DFT results

* Nb5O6 (niobium oxide) in #123: DFT-r2SCAN mass density 6.44 g/cc, decomposition energy (negative if stable) 132 meV per atom, E_coh 6.73 eV/atom, total DOS at the Fermi energy 0.28 per eV per atom
* MgScSbO5 in #131: r2SCAN+rVV10 mass density 4.74 g/cc, decomposition energy (negative if stable) 307 meV per atom, E_coh 5.32 eV/atom